Calculated properties

## trigonal SnSi₃ (11-20) surface [P3m1], hydrogen-terminated film, 12.2 Å thick
DFT-r2SCAN results
E_vac − E_VBM: 4.55 eV

## tetragonal MgAu₂ [I4/mmm], Zn substitutional on Mg (ZnMg), Zn doping level: 20%
DFT-PBEsol results
mean density of states in a window of roughly ±0.4 eV centred on E_F: 0.289 states/eV per atom